Calculated properties

With rev-vdW-DF2, we obtain for the band of the bend of OH bonded to Si (mixed with the Si-O stretch of OH bonded to Si; motion of the slab's own bonds; 2 modes per cell) at the reacting site before the step O-H* + HfCp2Me2 → O-Hf(C5H5)2Me* + CH4 on hydroxylated (101) face of α-cristobalite SiO2 with 4.9 OH nm⁻² present as single silanols (slab model with a cell area of 1.6 nm²) (remark: such values missed their lab check in r2SCAN+rVV10) an intensity-weighted band centre (harmonic) of 976 1/cm.